Computed values

According to transition-state theory on r2SCAN+rVV10 (no better than guessing on published processes), the initial uptake of bis(ethylbenzene)molybdenum with no inhibitor on bare Mo(110) versus 4H-SiC(0001), with one H on each top Si atom (precursor at 10 Pa) (remark: this method missed its lab check on sticking probabilities; first steps on ideal surfaces, not a film's selectivity; this approach missed its lab check on selectivity; uptake on H-terminated SiC may be too low; uptake on Mo(110) may be too high) has a log10 of the uptake rate on Mo(110) over that on H-terminated SiC (150 °C) of 23.0, a log10 of the uptake rate on Mo(110) over that on H-terminated SiC (250 °C) of 19.5 and a log10 of the uptake rate on Mo(110) over that on H-terminated SiC (350 °C) of 17.1.